Computed values

r²SCAN run on ScAuAl in Pnma finished: bulk modulus = 115 GPa
r²SCAN run on Sc₃MoRu₄ in R3̄m finished: bulk modulus = 185 GPa